Computed values

- Ca₂ZnAsP (space group Cmc2₁): r2SCAN effective mass of holes in the a direction 0.25 m_e, effective hole mass parallel to b 0.75 m_e, hole effective mass along [001] 1.1 m_e
- RhMoO₄ (space group I4₁md): r²SCAN+U basal-plane hole effective mass 1.4 m_e, hole effective mass along [001] 1.3 m_e
- ZnMnTeSe (space group R3m): r²SCAN+rVV10 basal-plane hole effective mass 0.42 m_e, hole effective mass along [001] 3.5 m_e
- CaNi₂F₆ (space group P-31m): r²SCAN+U basal-plane hole effective mass 26 m_e, hole effective mass along [001] 18 m_e
- TlHgRuCl₆ (space group C2): r²SCAN+rVV10 effective hole mass parallel to b 1.5 m_e, hole eff. mass (4° from c) 1.7 m_e, hole mass 4° off the bc-plane normal 3.8 m_e
- Rb2SrCaAs2 (space group P-4m2): r²SCAN+rVV10 basal-plane hole effective mass 2.3 m_e, hole effective mass along [001] 1.0 m_e
- C₁₀H₁₈OS₄ (space group P2₁): r²SCAN+rVV10 effective mass of holes in the a direction 8.2 m_e, effective hole mass parallel to b 10 m_e, effective mass of holes along c* 15 m_e
- EuBi(PO₄)₂ (space group I-4m2): r2SCAN basal-plane hole effective mass 1.0 m_e, hole effective mass along [001] 5.7 m_e
- Bi2SeCl2 (space group C2/m): r²SCAN+rVV10 m_h* at 19° from [101] 0.58 m_e, effective hole mass parallel to b 0.69 m_e, m_h* at 18° from [10−1] 2.6 m_e
- C8H8N4S (space group P-1): r²SCAN+rVV10 m_h* at 9° from [10−1] 2.0 m_e, effective mass of holes at 17° to the b-axis 3.4 m_e, hole mass 31° off the bc-plane normal 9.9 m_e
- NdH2I (space group R-3m): r²SCAN+rVV10 basal-plane hole effective mass 0.27 m_e, hole effective mass along [001] 9.3 m_e
- Na₃ZrV₂S₆ (space group C2/m): r2SCAN effective hole mass parallel to b 3.2 m_e, hole mass 8° off the bc-plane normal 3.9 m_e, hole eff. mass (8° from c) 6.4 m_e
- Fe₂AlO₂(BO₃) (space group Pbam): r²SCAN+U hole effective mass along [001] 1.6 m_e
- C₂₀H₁₆Cl₆N₄O₄ (space group P-1): r²SCAN+rVV10 effective mass of holes in the a direction 3.0 m_e, m_h* (5° from c*) 20 m_e
- Ni(N2H5)2(SO4)2 (space group P-1): r²SCAN+U+rVV10 m_h* at 3° from [101] 1.9 m_e, effective mass of holes at 21° to the b-axis 27 m_e, m_h* at 22° from [11−1] 44 m_e
- C10H7O5W (space group P-1): r²SCAN+rVV10 m_h* at 3° from [01−1] 1.5 m_e, m_h* at 5° from [011] 17 m_e
- SrB2TeO6 (space group R-3): r2SCAN basal-plane hole effective mass 4.6 m_e, hole effective mass along [001] 3.3 m_e
- InCrVCl₆ (space group P312): r²SCAN+U+rVV10 basal-plane hole effective mass 3.6 m_e, hole effective mass along [001] 0.82 m_e
- SrYCuSe₃ (space group P2₁/m): r²SCAN+rVV10 effective hole mass parallel to b 0.41 m_e, m_h* at 12° from [101] 8.8 m_e, m_h* at 9° from [10−1] 38 m_e
- WO(PO₄) (space group Pna2₁): r²SCAN+U effective hole mass parallel to b 1.7 m_e, hole effective mass along [001] 2.1 m_e, effective mass of holes in the a direction 23 m_e
- KZrSnF₇ (space group Pmna): r2SCAN effective hole mass parallel to b 3.1 m_e, hole effective mass along [001] 6.4 m_e, effective mass of holes in the a direction 9.9 m_e
- CuMg₃₀NiO₃₂ (space group P4/mmm): r²SCAN+U basal-plane hole effective mass 17 m_e
- Ba₂N₂Se (space group C2/c): r²SCAN+rVV10 hole eff. mass (10° from c) 2.0 m_e, effective hole mass parallel to b 2.4 m_e, hole mass 10° off the bc-plane normal 14 m_e
- KTl3U2S6 (space group C2/m): r²SCAN+rVV10 effective hole mass parallel to b 0.96 m_e, hole effective mass along [001] 38 m_e